Computed values

formula, system, method, remark, threshold defect concentration (lowering the lattice thermal conductivity at 300 K by 10%) [cm⁻³], threshold defect concentration (lowering the lattice thermal conductivity at 300 K by 50%) [cm⁻³]
zincblende silicon carbide, "Na_{C} center, defect charge +3, Na in a relaxed off-site position, scattering by free carriers excluded", r²SCAN + T-matrix and Boltzmann transport, "this method missed its lab check on dopants that give free carriers; the defect's scattering is probably a little low; rough, as an atom is too loosely held to be harmonic", 9.1e+17, 2.6e+19